* bare cobalt(0001), reaction Ru(EtCp)2 → Ru(EtCp)* + EtCp* (Ru(EtCp)2 = bis(ethylcyclopentadienyl)ruthenium) at a full inhibitor layer of 3-hexyne (bound by hexyne → C6H9* + ½ H2; 3.4 per nm²), 1.47 nm² periodic slab, gas held at 10 Pa: transition-state theory on rev-vdW-DF2//r2SCAN+rVV10 (remark: not checked against measurements; a surface atom is drawn up, over an unknown barrier; from a constrained structure, not a true saddle; with estimated vibrations) log10 of the surface reaction rate constant relative to the adsorbed state, k in s⁻¹, T = 250 °C -44.0
* amorphous InGaZnO4 of low density (4.75 g/cm³), O atom (bonded to 1 Ga and 2 Zn; 3.46 Å from the defect) at an O vacancy (charge 0; the missing O was bonded to 2 In and 1 Zn; nearest metals Zn at 1.6 Å, In at 1.9 Å, In at 2.5 Å, Ga at 3.0 Å and Ga at 3.5 Å): LAK on r2SCAN geometries (remark: such values missed their lab check; a learned potential made the glass) C_Q (e²qQ/h) of ¹⁷O 4.56 MHz